DFT results

AuGaTe2 (I-42d, tetragonal) by DFT (PBEsol) (remark: without LO-TO splitting) → highest optical phonon frequency at Γ 202 1/cm
YGa3 (Pm-3m) by SCAN → atomic volume 19.0 Å3/atom
AgCu (P4/nmm) by DFT (LDA) → enthalpy of formation 0.07 eV per atom
lithium peroxide (P42/mmc, tetragonal), in the AgO lattice by SCAN+rVV10 → D(E) averaged from about 0.2 eV below to about 0.2 eV above EF 1.270 states/eV per atom, mean carrier speed at the Fermi energy 2.235 10⁵ m/s